## clean NiSi(010) (Pnma setting, b the shortest axis), surface Ni atom (bonded to 4 Si, and to N of the adsorbate; level with the adsorbate-free surface's top heavy atom) beside adsorbed atomic N, θ = 0.89 nm⁻²
r2SCAN+rVV10 results
remark: the thin slab distorts; the surface is metastable, as it has a lower form
min. Ni-Si bond distance: 2.23 angstrom
longest Ni–Si bond: 2.43 angstrom
r(Ni_surf–N_ads): 1.98 angstrom